DFT results

Task: estimate the r²SCAN+rVV10 result for a surface Ir atom (bonded to 9 Ir, and to F of the adsorbate; 1.3 Å below the adsorbate-free surface's top heavy atom) beside intact adsorbed BF3 on Ir(111)-(2×2) with 0.25 ML of O in fcc sites (at a coverage of 0.98/nm²) (remark: a bond of the surface opens).
Answer: d_min(Ir–Ir) 2.66 Å, longest Ir-Ir bond distance 2.74 Å and surface–adsorbate Ir–F bond length 2.13 Å